First-principles data

| compound | symmetry | case | method | remark | result |
|---|---|---|---|---|---|
| BaCa3Sr2Fe2O12 | P-4 | - | MS-PBEl | doubtful: it includes the strain energy of another functional's geometry | enthalpy of formation -1.97 eV per atom |
| MnIn2GeO6 | R3 | Sb_{Mn} defect, 1 in 4 | MS-B86bl | doubtful: the moment doesn't fit the electron count, so bands are partly filled on this k-mesh | total spin moment m_s of the cell 15.04 μ_B; maximum site-projected spin moment 4.525 μ_B |
| ScFe4P2 | P42/mnm | - | MACE-MPA-0 (machine-learned potential) | - | enthalpy of formation -0.70 eV per atom |
| ZrZnInAl | Pmmm | Pb_{In} defect, 1 in 8 | HSE12s | - | density of states N(E) averaged over approximately E_F ± 0.4 eV 0.243 states/eV per atom |
| SrCl4 | P-1 | (100) surface, 10.2 Å film | r2SCAN | - | electron affinity (EA) 4.84 eV |
| Tl5Te2Br | I4/mcm | neutral V_{Tl} defect (6-fold site), 32-atom cell, from the pure elements | r2SCAN | doubtful: a label or description may not fit the structure that was computed | ΔE_f 1.09 eV |
| Rh2Ni2AsP | P4mm | - | r2SCAN | - | second-order elastic constant C33 403.2 GPa; second-order elastic constant C44 78.93 GPa; ν_H 0.336; isotropic aggregate V_P 5.859 km/s; speed of sound (shear waves, polycrystal) 2.910 km/s; elastic-constant Debye temperature T_D 419.2 K |
| ScInS2 | R-3m | Cd_{In} defect, 1 in 7 | r2SCAN | - | lattice parameter a 3.751 Å; c 22.13 Å; change in average atomic volume -1.048 % |
| Mg4YPt2 | P42/mnm | Ag_{Mg} defect, 1 in 32 | HLE17 | - | density of states N(E) averaged over approximately E_F ± 0.4 eV 0.532 states/eV per atom |
| TaNb2MoW2 | C2/m | - | MS-B86bl | doubtful: it includes the strain energy of another functional's geometry | enthalpy of formation -0.07 eV per atom |
| Y8Hf8Zn15Cd | I4mm | - | r²SCAN+SOC | - | density of states N(E) averaged over approximately E_F ± 0.4 eV 0.625 states/eV per atom |
| BaNbAs | P4/nmm | neutral V_{As} defect, 48-atom cell | r²SCAN+SOC | - | density of states N(E) averaged over approximately E_F ± 0.4 eV 0.477 states/eV per atom |